Calculated properties

compound & case & method & remark & ionisation energy [eV] \\
\hline
In6 S1 Se4 Te1 & two-dimensional structure, uniaxial ΔL/L$_{0}$ = +1.6% along the in-plane direction orthogonal to a shortest lattice vector & HSE06@PBE & doubtful & 6.22 \\
SnSe2 & sheet & DFT (PBE) & - & 6.05 \\
Bi2Se3 & sheet & DFT (LDA) & - & 6.09 \\
Bi3 S1 Sb3 Se2 Te6 & two-dimensional structure, uniaxial ΔL/L$_{0}$ = +4.5% along the in-plane direction orthogonal to a shortest lattice vector & TPSS & doubtful & 5.91 \\
arsenic selenide & two-dimensional structure, in the Sb$_{2}$Se$_{3}$ lattice & DFT (PBE) & - & 5.48 \\
bismuth triiodide & two-dimensional structure & PBEsol+D3(BJ) & - & 6.35 \\
ordered ZrS$_{0.5}$Se$_{1.5}$ & two-dimensional structure & DFT (PBEsol) & - & 6.39 \\
ordered Hf$_{0.8}$Zr$_{0.2}$S$_{2}$ & two-dimensional structure, uniaxial ΔL/L$_{0}$ = +1% along the in-plane direction orthogonal to a shortest lattice vector & DFT (PBE) & - & 6.38 \\
O3 Tl4 & two-dimensional structure & DFT (PBEsol) & - & 4.58 \\
Ge5 O6 Sn1 & two-dimensional structure & DFT (r2SCAN) & doubtful & 5.74 \\
GaSe & sheet & PBE+D3(BJ) & - & 5.83 \\
S4 Sn1 Zr1 & two-dimensional structure & DFT (PBE) & - & 6.58 \\
GeBi2SeTe3 & sheet & PW91 & doubtful & 5.25 \\
germanium monosulfide & two-dimensional structure, both in-plane lattice constants changed by +1% & HSE06@PBE & - & 5.56 \\
HfSn3S8 & sheet & DFT (PBE) & - & 6.83 \\
cobalt(II) chloride & two-dimensional structure, uniaxially strained by +4% along a shortest lattice vector, transverse dimensions unchanged & DFT (PBE) & - & 6.36 \\